Simulation summary

formula  space group  functional  remark  energy relative to the P-6m2 ordering with 0% unlike pairs [meV/atom]
MoSeTe  P63mc  LDA  doubtful: it includes the strain energy of another functional's geometry  -8.347